| formula | symmetry | case | theory | length of the most stretched W–W bond at 17.5% shear strain [Å] | length of the most stretched W–W bond at 19.2% shear strain [Å] | length of the most stretched W–W bond at 21% shear strain [Å] |
|---|---|---|---|---|---|---|
| tungsten (W) | Im3̄m, cubic | relaxed shear on the (112) plane in the [1̄1̄1] direction at a fixed hydrostatic pressure of −2 GPa, stress and strain measured from equilibrium at that pressure | r2SCAN | 3.467 | 3.499 | 3.532 |